Computed values

DFT (r2SCAN) predicts that Al2 Ca1 Cu4 (No. 139) has an absorptive part of the interband relative permittivity at 3 eV of 13 and an absorptive part of the interband relative permittivity at 5 eV of 5.6.